r2SCAN predicts that AlGa<sub>14</sub>In (Amm2, No. 38) has an interband ε2 (0.5 eV) of 160, an interband ε2 (0.75 eV) of 68, an interband ε2 (1 eV) of 67, an interband ε2 (1.25 eV) of 61, an interband ε2 (1.5 eV) of 45 and an interband ε2 (2 eV) of 16. r2SCAN predicts that SnZn<sub>5</sub>Mg<sub>6</sub> (Immm, No. 71) has a wavelength (dip in reflectance) of 660 nm and a reflectance (dip in reflectance) of 72 %.